{"formula": "MoRhCo2", "sg": "P3m1", "xc": "DFT (PBEsol)", "lowest optical phonon at the zone centre (negative if imaginary) [cm⁻¹]": 102.0}
{"formula": "NbV2C2", "sg": "R-3m", "case": "(11-20) surface, 9.0 Å film", "xc": "HSE03", "work function [eV]": 3.58}
{"formula": "Ba2Zn2GeSn", "sg": "P-6m2", "xc": "SOGGA", "calculated band gap [eV]": 0.00}
{"formula": "CaAl4", "sg": "I4/mmm", "case": "substitutional lanthanum on the calcium site, 1 out of 9", "xc": "BEEF-vdW", "density of states within about 0.4 eV of the Fermi level [states/eV per atom]": 0.365}
{"formula": "Y4ZnGa3", "sg": "Pmm2", "xc": "r²SCAN+SOC", "density of states within about 0.4 eV of the Fermi level [states/eV per atom]": 0.808}
{"formula": "PdAu2In", "sg": "P4/mmm", "case": "substitutional platinum on the gold site, 1 out of 16", "xc": "r2SCAN meta-GGA", "lattice constant a [Å]": 4.064, "lattice constant c [Å]": 4.206, "mean distance from the doped site to its 12 nearest neighbours [Å]": 2.886, "change in volume per atom [%]": -0.523}
{"formula": "Ga6As5Sb", "sg": "Pm", "case": "neutral gallium-site vacancy (site 6 of 6), pure-element reservoirs, 48-atom supercell", "xc": "HSE06 hybrid DFT", "remark": "doubtful: it includes the strain energy of another functional's geometry", "defect formation energy [eV]": 3.76}
{"formula": "Ti3Ta3Si4", "sg": "C2", "case": "neutral Ti vacancy (site 2 of 2), 30-atom cell", "xc": "r2SCAN meta-GGA", "density of states within about 0.4 eV of the Fermi level [states/eV per atom]": 0.436}
{"formula": "CoNi3Pt4Se16", "sg": "P1", "xc": "DFT (PBEsol)", "remark": "doubtful: it includes the strain energy of another functional's geometry", "energy of formation [eV/atom]": -0.33}
{"formula": "MoTlOI4", "sg": "C2", "case": "isolated sheet, layer count 3", "xc": "HSE06 hybrid DFT", "remark": "not the ground state", "net moment [μB/atom]": 0.14}
{"formula": "CaBiO2Cl(010) slab", "sg": "P2_1/m", "case": "4.1 Å slab", "xc": "HSE06 hybrid DFT", "electron affinity [eV]": 2.59}
{"formula": "Co5Pd(110) slab", "sg": "P4/mmm", "case": "3.6 Å slab", "xc": "r2SCAN meta-GGA", "net moment [μB/atom]": 1.64}